r2SCAN meta-GGA predicts that monoclinic Mn1 Mo1 N3 Na1 in Cc has a maximum altermagnetic spin splitting of 0.24 eV, a mean altermagnetic spin-splitting energy ⟨ΔE⟩ of 0.070 eV and an energy gain of the most stable altermagnetic configuration over the lowest non-altermagnetic one of 2.0 meV per magnetic atom.

r²SCAN+U gives cubic F6 Mo1 Ru1 in Fm-3m an average volume per atom of 17 Å³/atom.

r²SCAN+rVV10 gives orthorhombic Au1 Li1 Na1 Sb1 in Pmmn a mass density of 6.42 g/cm3, a decomposition energy (negative if stable) of 31 meV/atom and a cohesive energy (E_coh) of 2.84 eV/atom.

r2SCAN meta-GGA gives monoclinic Cu1 O6 Sr2 Ta1 in C2/m a mass density of 7.03 g/cm3, a decomposition energy (negative if stable) of 26 meV/atom and a cohesive energy (E_coh) of 5.89 eV/atom.

r²SCAN+U+rVV10 predicts that tetragonal Cl6 K2 Mn1 Ni1 in P4/mmm has a highest magnetic moment on any atom of 4.38 Bohr magnetons, a magnetization of 0.00 T and an energy by which FM order is favored over the best competing order of -99 meV per magnetic atom.

r²SCAN+U predicts that rhombohedral Al1 Fe3 O6 in R3 has an E_f of -2.1 eV/atom.

r²SCAN+U+rVV10 gives AgMnCl3 in Pm-3m an E_f of -1.0 eV/atom.

DD-r²SCANH with spin-orbit coupling gives triclinic Cs1 H1 O4 S1 in P1 a DD-r2SCANH minimum direct gap minus fundamental gap of 0.18 eV.